Simulation summary

Within HSE06, H_i in a-Sn-Zn-O (Sn:Zn = 1:1) (18 electron-trapping sites sampled, Fermi level at the CBM) (remark: a learned potential made the glass; not checked against measurements) is found to have a fraction of sites for which q = +1 is the stable charge state of 100 %.

a substitutional H on an O site in amorphous tin zinc oxide (Sn/Zn = 1/2) (10 electron-trapping sites sampled, Fermi level at the CBM) was studied in HSE06 (relaxed in HSE06) (remark: a learned potential made the glass; not checked against measurements), where its fraction of sites for which q = +1 is the stable charge state equals 90 % and its fraction of sites for which q = -1 is the stable charge state equals 10 %.

H interstitial in amorphous In-Sn-Zn-O (In:Sn:Zn = 3:1:2) (16 electron-trapping sites sampled, Fermi level at the CBM) was studied in HSE06 (relaxed in HSE06) (remark: a learned potential made the glass; not checked against measurements), where its fraction of sites for which q = +1 is the stable charge state equals 100 %.